Computed values

We ran transition-state theory on ωB97M-V//r2SCAN+rVV10 on HfCl4 adsorbed on a full inhibitor layer of octylphosphonic acid (bound by OctPO3H2 + OH* → PC8H18O3* + H2O; 4.1 per nm²), less one molecule per cell, on amorphous SiO₂ surface bearing 4.1 OH groups per nm² (1.45 nm² periodic slab model) (remark: not checked against measurements; it binds more strongly between the inhibitors; one patch of a glass that a learned potential made; rates may be too high at low temperature; the reference layer relaxed to a lower form; the slab has a lower form; with estimated vibrations) and found that its Arrhenius activation energy of molecular desorption at 250 °C is 0.57 eV, its log10 of the molecular desorption rate constant in s⁻¹ at 150 °C is 9.6, its log10 of the molecular desorption rate constant in s⁻¹ at 250 °C is 10.9 and its log10 of the molecular desorption rate constant in s⁻¹ at 350 °C is 11.8.